orthorhombic ordered MoSi$_{0.5}$Ge$_{0.5}$ [No. 65]
functional: PBEsol
mean density of states in a window of roughly ±0.2 eV centred on E$_F$: 0.824 states/eV per atom
average v$_F$: 5.311 10⁵ m/s
Voigt–Reuss–Hill shear modulus: 59.07 GPa
isotropic Young's modulus in the Voigt–Reuss–Hill (VRH) scheme: 161.3 GPa
VRH Poisson's ratio: 0.366
longitudinal wave speed c$_L$ in a polycrystal: 5.809 km/s

hexagonal V$_6$CoSe$_2$ [No. 189]
functional: PBEsol
mean atomic volume: 13.2 A^3/atom

rhombohedral Lu$_2$S$_3$ (lutetium sulfide) [No. 148]
functional: PBEsol
minimum optical phonon frequency ω$_{min}$ at the Γ point (imaginary modes negative): 68.60 cm-1
ε$_∞$ (isotropic average): 6.360
orientationally averaged refractive index in the long-wavelength limit: 2.522
birefringence Δn (n$_e$ − n$_o$): -0.143

Pd4Mg3Al [I4/mmm]
functional: HSE06
mean density of states in a window of roughly ±0.2 eV centred on E$_F$: 0.318 states/eV per atom